formula	space group	functional	second-order elastic constant C11 [GPa]	second-order elastic constant C12 [GPa]	second-order elastic constant C13 [GPa]	second-order elastic constant C33 [GPa]	second-order elastic constant C44 [GPa]	second-order elastic constant C14 [GPa]
Li₈TaNb₇O₂₄	R3, #146	DFT (r2SCAN)	211	61.5	71.2	247	63.5	-9.2